Calculated properties

HSE06 ΔSCF on r2SCAN geometries predicts that Ni_Al in alpha-aluminum oxide (charge +1, atom: Ni with 6 O at 1.88 to 1.90 Å, part of the defect) (remark: such values missed their lab check, which had only other elements) has a core-level Ni 2p binding-energy shift (relative to interstitial Ni at charge 0) of 9.09 eV. HSE06 ΔSCF on r2SCAN geometries predicts that the (Ni_i + C_Si) complex in silicon (charge 0, atom: Ni with 7 Si at 2.26 to 2.92 Å, part of the defect) (remark: such values missed their lab check, which had only other elements; one k-point can split like atoms by about 0.3 eV) has a core-level Ni 2p binding-energy shift (relative to interstitial Ni at charge 0) of 0.12 eV. r2SCAN ΔSCF gives Ni_i in monoclinic hafnia (charge 0, atom: Ni with 4 O at 1.87 to 2.31 Å and 5 Hf at 2.59 to 2.75 Å, part of the defect) (remark: such values missed their lab check, which had only other elements; less sure, as charge may have moved towards the hole) a core-level Ni 2p binding-energy shift (relative to interstitial Ni at charge +2) of -4.09 eV and a final-state (screening) part of the Ni 2p shift (relative to interstitial Ni at charge +2) of -0.65 eV.